K2VO2(PO4) [P21/c]; r²SCAN; average partial charge on potassium by Bader partitioning: 0.89 e; average partial charge on vanadium by Bader partitioning: 2.25 e; average partial charge on phosphorus by Bader partitioning: 3.86 e; average partial charge on oxygen by Bader partitioning: -1.32 e
C6H6Br3N [P21/m]; r²SCAN+rVV10; average partial charge on carbon by Bader partitioning: 0.04 e; average partial charge on hydrogen by Bader partitioning: 0.29 e; average partial charge on nitrogen by Bader partitioning: -1.18 e; average partial charge on bromine by Bader partitioning: -0.28 e
NbTa [P21/m]; r²SCAN; average partial charge on tantalum by Bader partitioning: -0.10 e; average partial charge on niobium by Bader partitioning: 0.10 e
N4Ta3Ti [Pm-3m]; r²SCAN; average partial charge on titanium by Bader partitioning: 1.68 e; average partial charge on tantalum by Bader partitioning: 2.01 e; average partial charge on nitrogen by Bader partitioning: -1.93 e
Br12Ge5Pb [C2/m]; r²SCAN+rVV10; average partial charge on lead by Bader partitioning: 1.17 e; average partial charge on germanium by Bader partitioning: 0.99 e; average partial charge on bromine by Bader partitioning: -0.51 e
B4CaNi6 [P-3m1]; r²SCAN; average partial charge on calcium by Bader partitioning: 1.46 e; average partial charge on nickel by Bader partitioning: -0.05 e; average partial charge on boron by Bader partitioning: -0.30 e
AsGeSb2Y4 [P2/m]; r²SCAN+rVV10; average partial charge on yttrium by Bader partitioning: 1.73 e; average partial charge on germanium by Bader partitioning: -1.86 e; average partial charge on antimony by Bader partitioning: -1.62 e; average partial charge on arsenic by Bader partitioning: -1.83 e
C9H19Cl2N3O5Pt [P-1]; r²SCAN+rVV10; average partial charge on nitrogen by Bader partitioning: -1.17 e; average partial charge on hydrogen by Bader partitioning: 0.19 e; average partial charge on platinum by Bader partitioning: 1.38 e; average partial charge on carbon by Bader partitioning: 0.61 e; average partial charge on oxygen by Bader partitioning: -1.20 e; average partial charge on chlorine by Bader partitioning: -0.45 e
InRh2Zn [P4/mmm]; r²SCAN; average partial charge on rhodium by Bader partitioning: -0.59 e; average partial charge on zinc by Bader partitioning: 0.46 e; average partial charge on indium by Bader partitioning: 0.72 e
Ga2La2Se [R-3m]; r²SCAN+rVV10; average partial charge on lanthanum by Bader partitioning: 1.52 e; average partial charge on gallium by Bader partitioning: -0.81 e; average partial charge on selenium by Bader partitioning: -1.41 e
BaWN3 [P1]; r²SCAN; average partial charge on barium by Bader partitioning: 1.54 e; average partial charge on tungsten by Bader partitioning: 2.35 e; average partial charge on nitrogen by Bader partitioning: -1.30 e
GaMg3Sr [P21/m]; r²SCAN; average partial charge on strontium by Bader partitioning: 1.22 e; average partial charge on magnesium by Bader partitioning: 0.71 e; average partial charge on gallium by Bader partitioning: -3.35 e
ScNb3Mn8 [Cm]; r²SCAN; average partial charge on scandium by Bader partitioning: 1.48 e; average partial charge on niobium by Bader partitioning: 0.53 e; average partial charge on manganese by Bader partitioning: -0.38 e
NbSnTiV [F-43m]; r²SCAN; average partial charge on titanium by Bader partitioning: 0.93 e; average partial charge on niobium by Bader partitioning: -0.20 e; average partial charge on vanadium by Bader partitioning: 0.39 e; average partial charge on tin by Bader partitioning: -1.12 e
YCo2Zn3 [Imma]; r²SCAN; average partial charge on yttrium by Bader partitioning: 1.67 e; average partial charge on cobalt by Bader partitioning: -0.47 e; average partial charge on zinc by Bader partitioning: -0.24 e
Ba2FeO6Ru [Fm-3m]; r²SCAN+U; average partial charge on barium by Bader partitioning: 1.59 e; average partial charge on iron by Bader partitioning: 1.92 e; average partial charge on ruthenium by Bader partitioning: 2.07 e; average partial charge on oxygen by Bader partitioning: -1.19 e
Al2NbZr3 [P-3m1]; r²SCAN; average partial charge on zirconium by Bader partitioning: 0.86 e; average partial charge on niobium by Bader partitioning: -0.35 e; average partial charge on aluminum by Bader partitioning: -1.12 e
Ca2MgO6Rh [C2/m]; r²SCAN; average partial charge on calcium by Bader partitioning: 1.62 e; average partial charge on magnesium by Bader partitioning: 1.76 e; average partial charge on rhodium by Bader partitioning: 2.01 e; average partial charge on oxygen by Bader partitioning: -1.17 e
MoTa6W3 [P21/m]; r²SCAN; average partial charge on tantalum by Bader partitioning: 0.48 e; average partial charge on tungsten by Bader partitioning: -0.77 e; average partial charge on molybdenum by Bader partitioning: -0.58 e
SrEuMgWO6 [F-43m]; r²SCAN; average partial charge on strontium by Bader partitioning: 1.64 e; average partial charge on europium by Bader partitioning: 1.70 e; average partial charge on magnesium by Bader partitioning: 1.76 e; average partial charge on tungsten by Bader partitioning: 3.09 e; average partial charge on oxygen by Bader partitioning: -1.36 e
YSc4O [Cmcm]; r²SCAN; average partial charge on yttrium by Bader partitioning: 0.12 e; average partial charge on scandium by Bader partitioning: 0.37 e; average partial charge on oxygen by Bader partitioning: -1.59 e
C10H16Cl2N4O8 [P-1]; r²SCAN+rVV10; average partial charge on carbon by Bader partitioning: 0.45 e; average partial charge on hydrogen by Bader partitioning: 0.17 e; average partial charge on oxygen by Bader partitioning: -1.05 e; average partial charge on nitrogen by Bader partitioning: -1.34 e; average partial charge on chlorine by Bader partitioning: 3.30 e
Ag2CuZn4 [C2/m]; r²SCAN; average partial charge on copper by Bader partitioning: -0.12 e; average partial charge on silver by Bader partitioning: -0.19 e; average partial charge on zinc by Bader partitioning: 0.13 e
YbPd2Ge2 [I4/mmm]; r²SCAN; average partial charge on ytterbium by Bader partitioning: 1.51 e; average partial charge on palladium by Bader partitioning: -0.59 e; average partial charge on germanium by Bader partitioning: -0.17 e
GeO5PaRb [C2/c]; r²SCAN; average partial charge on rubidium by Bader partitioning: 0.86 e; average partial charge on protactinium by Bader partitioning: 3.04 e; average partial charge on germanium by Bader partitioning: 2.46 e; average partial charge on oxygen by Bader partitioning: -1.27 e
Al11IrSr [C2/m]; r²SCAN; average partial charge on strontium by Bader partitioning: 1.26 e; average partial charge on iridium by Bader partitioning: -4.96 e; average partial charge on aluminum by Bader partitioning: 0.34 e
Pd8Te [I4/mmm]; r²SCAN; average partial charge on palladium by Bader partitioning: -0.06 e; average partial charge on tellurium by Bader partitioning: 0.48 e
Rb2Na4Co2O5 [P42/mnm]; r²SCAN+U; average partial charge on rubidium by Bader partitioning: 0.77 e; average partial charge on sodium by Bader partitioning: 0.86 e; average partial charge on cobalt by Bader partitioning: 1.01 e; average partial charge on oxygen by Bader partitioning: -1.40 e
La3Mg [C2/m]; r²SCAN; average partial charge on lanthanum by Bader partitioning: 0.17 e; average partial charge on magnesium by Bader partitioning: -0.50 e
C6H4ClN3O4 [P21]; r²SCAN+rVV10; average partial charge on carbon by Bader partitioning: 0.24 e; average partial charge on hydrogen by Bader partitioning: 0.34 e; average partial charge on oxygen by Bader partitioning: -0.50 e; average partial charge on nitrogen by Bader partitioning: -0.21 e; average partial charge on chlorine by Bader partitioning: -0.18 e
LiNSn [C2/m]; r²SCAN+rVV10; average partial charge on lithium by Bader partitioning: 0.88 e; average partial charge on tin by Bader partitioning: 0.91 e; average partial charge on nitrogen by Bader partitioning: -1.79 e
EuPd [Cmcm]; r²SCAN; average partial charge on europium by Bader partitioning: 1.23 e; average partial charge on palladium by Bader partitioning: -1.23 e